Simulation summary

Task: estimate the PBEsol result for rutile-type TiO2 with 1 substitutional Ga on the Ti sublattice and 1 interstitial Li per 16-formula-unit cell (lowest arrangement found, stress-free, space group Cm, the ideal rutile cell's axes a ≤ b, single domain at 0 K and fixed strain) (remark: the same calculation in r2SCAN+rVV10 missed its lab check; the rutile cell can't hold a distortion that may lower it; undoped rutile TiO2 comes out much too soft).
Answer: mean static permittivity 123, static permittivity along a 96.3, static permittivity along b 102 and static permittivity along c 170

Q: What does HSE06 give for the tetragonal (P42/nmc) phase of HfO2 doped with Li on 6.25% of cation sites, with 4.69% of the O sites vacant for charge compensation (stress-free, one quasi-random Hf30Li2O61 cell) (remark: the same calculation in r2SCAN+rVV10 missed its lab check; the tetragonal cell is distorted, and is tetragonal only on average)?
A: The mean static permittivity (at fixed strain) is 28.1, the lowest principal static permittivity (at fixed strain) is 22.2, the middle principal static permittivity (at fixed strain) is 29.3 and the highest principal static permittivity (at fixed strain) is 32.9.

Q: What does PBEsol give for barium and tungsten co-doped HfO2, monoclinic P21/c polymorph, 6.25% and 6.25% of cation sites respectively (stress-free, one quasi-random Hf28Ba2W2O64 cell)?
A: The mean static permittivity (at fixed strain) is 23.6, the lowest principal static permittivity (at fixed strain) is 18.8, the middle principal static permittivity (at fixed strain) is 24.2 and the highest principal static permittivity (at fixed strain) is 27.8.

Q: What does PBEsol give for polar orthorhombic (Pca21) Hf0.75Zr0.25O2 with Gd on 6.25% of the cation sites and compensating vacancies on 1.56% of the O sites (stress-free, one quasi-random Hf23Zr7Gd2O63 cell)?
A: The mean static permittivity (at fixed strain) is 23.4, the static permittivity along the long axis a (at fixed strain) is 20.5, the static permittivity along b (at fixed strain) is 25.1 and the static permittivity along the polar axis c (at fixed strain) is 24.4.